Q: What does DFT-r2SCAN give for Ag₄SiS₄ (space group No. 5)?
A: The electron effective mass for density of states calculations is 0.32 m0, the N_c at 300 K is 4.5e+18 cm⁻³, the energy offset of the second conduction band from the first is 1.78 eV, the hole mass is 1.5 m0, the hole density-of-states effective mass is 4.4 m0 and the 300 K effective density of valence-band states N_V is 2.3e+20 cm⁻³.

Task: estimate the DFT-r2SCAN result for Ra₂NpN₃ (space group No. 67).
Answer: electron effective mass for density of states calculations 2.3 m0, N_c at 300 K 8.8e+19 cm⁻³, energy separation to the next conduction band of the same spin 0.27 eV, hole mass 1.9 m0, hole density-of-states effective mass 3.1 m0 and 300 K effective density of valence-band states N_V 1.4e+20 cm⁻³

Task: estimate the DFT-r2SCAN result for MoO₃ (space group No. 62).
Answer: electron effective mass for density of states calculations 1.8 m0, N_c at 300 K 5.9e+19 cm⁻³, energy offset of the second conduction band from the first 0.00 eV, hole mass 2.6 m0, hole density-of-states effective mass 3.9 m0 and 300 K effective density of valence-band states N_V 1.9e+20 cm⁻³

Q: What does DFT-r2SCAN give for BaAsO2Cl (space group Cmcm)?
A: The electron effective mass for density of states calculations is 3.1 m0, the N_c at 300 K is 1.3e+20 cm⁻³, the energy offset of the second conduction band from the first is 0.27 eV, the hole mass is 3.8 m0, the hole density-of-states effective mass is 6.4 m0 and the 300 K effective density of valence-band states N_V is 4e+20 cm⁻³.

Q: What does r2SCAN+rVV10 give for Na3Ca2PaSe6 (space group C2/m)?
A: The electron effective mass for density of states calculations is 23 m0, the N_c at 300 K is 2.8e+21 cm⁻³, the energy offset of the second conduction band from the first is 0.14 eV, the hole mass is 2.2 m0, the hole density-of-states effective mass is 5.9 m0 and the 300 K effective density of valence-band states N_V is 3.6e+20 cm⁻³.

Task: estimate the DFT-r2SCAN result for BeSnN2 (space group Pna21).
Answer: electron effective mass for density of states calculations 0.23 m0, N_c at 300 K 2.8e+18 cm⁻³, energy offset of the second conduction band from the first 1.86 eV, hole mass 0.96 m0, hole density-of-states effective mass 1.2 m0 and 300 K effective density of valence-band states N_V 3.3e+19 cm⁻³

Task: estimate the r2SCAN+rVV10 result for C₂H₆N₂O (space group No. 19).
Answer: electron effective mass for density of states calculations 20 m0, N_c at 300 K 2.2e+21 cm⁻³, energy offset of the second conduction band from the first 0.00 eV, hole mass 13 m0, hole density-of-states effective mass 17 m0 and 300 K effective density of valence-band states N_V 1.8e+21 cm⁻³

Task: estimate the DFT-r2SCAN result for Li₂TiOS₂ (space group No. 14).
Answer: electron effective mass for density of states calculations 4.6 m0, N_c at 300 K 2.4e+20 cm⁻³, energy offset of the second conduction band from the first 0.00 eV, hole mass 2.2 m0, hole density-of-states effective mass 3.2 m0 and 300 K effective density of valence-band states N_V 1.4e+20 cm⁻³

Task: estimate the r2SCAN+U result for KTi₂F₇ (space group No. 10).
Answer: electron effective mass for density of states calculations 5.7 m0, N_c at 300 K 3.4e+20 cm⁻³, energy separation to the next conduction band of the same spin 0.10 eV, hole mass 35 m0, hole density-of-states effective mass 20 m0 and 300 K effective density of valence-band states N_V 2.3e+21 cm⁻³

Q: What does r2SCAN+rVV10 give for Na₃I₂Br (space group No. 139)?
A: The electron effective mass for density of states calculations is 0.30 m0, the N_c at 300 K is 4.2e+18 cm⁻³, the energy offset of the second conduction band from the first is 1.34 eV, the hole mass is 1.7 m0, the hole density-of-states effective mass is 4.4 m0 and the 300 K effective density of valence-band states N_V is 2.3e+20 cm⁻³.

Task: estimate the DFT-r2SCAN result for LiTl2US4 (space group P2/m).
Answer: electron effective mass for density of states calculations 7.1 m0, N_c at 300 K 4.8e+20 cm⁻³, energy separation to the next conduction band of the same spin 0.00 eV, hole mass 5.6 m0, hole density-of-states effective mass 5.1 m0 and 300 K effective density of valence-band states N_V 2.9e+20 cm⁻³

Q: What does r2SCAN+U give for Mo₄O₁₁ (space group No. 7)?
A: The electron effective mass for density of states calculations is 3.0 m0, the N_c at 300 K is 1.3e+20 cm⁻³, the energy separation to the next conduction band of the same spin is 0.00 eV, the hole mass is 1.6 m0, the hole density-of-states effective mass is 3.7 m0 and the 300 K effective density of valence-band states N_V is 1.8e+20 cm⁻³.

Task: estimate the r2SCAN+rVV10 result for KSnBrF₂ (space group No. 11).
Answer: electron effective mass for density of states calculations 0.97 m0, N_c at 300 K 2.4e+19 cm⁻³, energy offset of the second conduction band from the first 0.48 eV, hole mass 2.5 m0, hole density-of-states effective mass 4.9 m0 and 300 K effective density of valence-band states N_V 2.7e+20 cm⁻³

Task: estimate the r2SCAN+rVV10 result for Cs2AuPS4 (space group Pbcm).
Answer: electron effective mass for density of states calculations 0.97 m0, N_c at 300 K 2.4e+19 cm⁻³, energy offset of the second conduction band from the first 0.00 eV, hole mass 1.9 m0, hole density-of-states effective mass 2.5 m0 and 300 K effective density of valence-band states N_V 9.9e+19 cm⁻³

Q: What does DFT-r2SCAN give for BeGeAsP (space group I212121)?
A: The electron effective mass for density of states calculations is 0.59 m0, the N_c at 300 K is 1.1e+19 cm⁻³, the energy offset of the second conduction band from the first is 0.01 eV, the hole mass is 0.34 m0, the hole density-of-states effective mass is 0.57 m0 and the 300 K effective density of valence-band states N_V is 1.1e+19 cm⁻³.

Q: What does DFT-r2SCAN give for Y2SnF8 (space group C2/m)?
A: The electron effective mass for density of states calculations is 1.4 m0, the N_c at 300 K is 4.2e+19 cm⁻³, the energy offset of the second conduction band from the first is 1.35 eV, the hole mass is 6.3 m0, the hole density-of-states effective mass is 11 m0 and the 300 K effective density of valence-band states N_V is 8.7e+20 cm⁻³.